Calculated properties

compound; symmetry; theory; remark; formation energy from the elements [eV per atom]
BSiAsN4; R3; RPA@r2SCAN; -; -0.46
Al5As3P2; R3m; GGA-PBEsol; -; -0.49
ZrAuGa; C2/m, No. 12; HSE; -; -0.62
Li2CdGeSe2Te2; C2, No. 5; DFT-LDA; -; -0.58
NbZn2; P6/mmm; r2SCAN+rVV10; -; -0.08
HfZrNbTe6; P3m1, No. 156; rVV10; -; -0.63
NaLiZnSnSe4; Pc, No. 7; HSE; -; -0.89
MgNiGa; I4mm, No. 107; optB88-vdW; doubtful: it includes the strain energy of another functional's geometry; -0.24
YNi4Al; Cmmm, No. 65; GAM; -; -0.35
TiAuZnIn; F-43m, No. 216; r2SCAN+rVV10; -; -0.16
NaCuSe; P6_3/mmc, No. 194; PET-OMat-S (machine-learned potential); -; -0.61
Ta3Mo; P4/mmm, No. 123; HSE; -; -0.06
Ba2PtSe; P4/mmm; MS2; doubtful: it includes the strain energy of another functional's geometry; -1.26
MgWN2; P6_3mc, No. 186; HSE; -; -0.60
ordered SrPdAuSi0.5Ge1.5; C2, No. 5; PET-OMat-S (machine-learned potential); -; -0.60
Sr2Ni3P4; P-4m2, No. 115; LAK; doubtful: it includes the strain energy of another functional's geometry; -0.69
ordered K3AgI0.5Br1.5; C2, No. 5; GGA-PBEsol; -; -1.07
B2 ZnMn; Pm-3m, No. 221; HSE; -; -0.07
KLiTe; Pnma, No. 62; optPBE-vdW; -; -1.13
V7Cu; Im-3m, No. 229; HSE; doubtful: it includes the strain energy of another functional's geometry; 0.08
CdPbF6; R-3, No. 148; r²SCAN; doubtful: two programs disagree under PBEsol; -2.25
LaAuAl; P-62m; vdW-DF-cx; doubtful: it includes the strain energy of another functional's geometry; -0.72
Pt4Au; R-3m, No. 166; GGA-PBEsol; -; 0.02
MgHg3Te4; P-4m2; PET-MAD-S 1.6 (machine-learned potential); -; -0.43
Al3As3Si3SeS2; P31m, No. 157; rVV10; -; -0.49
Ag2PdS2; Cmc2_1, No. 36; HSE; doubtful: it relaxed to a cell whose proportions differ from the given one's by over 8%; -0.27
ordered Cd0.25Zn0.75S0.625Se0.375; P3m1, No. 156; GGA-PBEsol; -; -0.70
Sn2Mg2S3Se; Pmm2; r²SCAN; -; -0.80
CdSnZn2Te4; I-4; HSE; -; -0.40
La2GaAl2Ge; P-6m2, No. 187; HSE; doubtful: it includes the strain energy of another functional's geometry; -0.77
CdInBiTe; R3m, No. 160; r²SCAN; -; -0.30
ZrNbSi2As2; P4mm, No. 99; PET-OMat-S (machine-learned potential); -; -0.67